Simulation summary

We ran LAK on r2SCAN geometries on an H atom (of a hydroxyl; nearest O at 0.966 and 2.64 Å; its O has In at 2.17 Å (which has 6 O), In at 2.27 Å (5 O); H at 1.98 Å) at an O vacancy holding two H (charge +2; as one H on metal and a hydroxyl; the missing O was bonded to 2 In and 1 Ga; nearest metals Ga at 1.8 Å, In at 2.2 Å, In at 2.4 Å, Ga at 3.4 Å and Zn at 3.5 Å) in amorphous 3:1:2 indium-gallium-zinc oxide (remark: such values missed their lab check, which had only other elements; a learned potential made the glass) and found that its ²H C_Q is 0.304 MHz and its EFG asymmetry parameter η is 0.03.
We ran PBEsol on rutile TiO2 with 2 Al for Ti and 2 Cl for O in 8 formula units (lowest arrangement found, stress-free, space group Cm, the ideal rutile cell's axes a ≤ b) (remark: not checked against measurements; the cell is polar, so this may be a frozen ferroelectric's response; undoped rutile TiO2 comes out much too soft; includes local shifts around the defects) and found that its P_ion (formal charges) is 23.4 μC/cm2.